DFT results

HSE06 on r2SCAN geometries run on amorphous InGaZnO4, In atom (with a share of the trapped electrons; neighbours O at 2.13, 2.26, 2.32, 2.33 and 2.60 Å; nearest metal In at 2.93 Å; 2.01 Å from the defect) at an O vacancy with one H 4.2 Å away (charge -1; as H on metal; the missing O was bonded to 2 In, 1 Ga and 1 Zn; the metals nearest to the vacant site are In at 1.6 Å, In at 2.0 Å, Zn at 2.2 Å, Ga at 3.3 Å and Ga at 3.4 Å) (remark: such values missed their lab check, which had only other elements; a learned potential made the glass; metals trap two of the electrons, and in HSE06 such forms are almost never as stable as charge +1) finished: QCC C_Q for In-115 = -290 MHz, quadrupolar asymmetry parameter ηQ = 0.81
HSE06 on r2SCAN geometries run on amorphous In-Ga-Zn oxide (In:Ga:Zn = 2:1:1), In atom (bonded to 6 O; 3.95 Å from the defect) at an O vacancy holding two H (charge 0; as two H on metals; the missing O was bonded to 1 In, 2 Ga and 1 Zn; nearest metals Ga at 1.7 Å, Zn at 1.8 Å, In at 2.2 Å, Ga at 3.1 Å and In at 3.7 Å) (remark: such values missed their lab check, which had only other elements; a learned potential made the glass) finished: QCC C_Q for In-115 = 134 MHz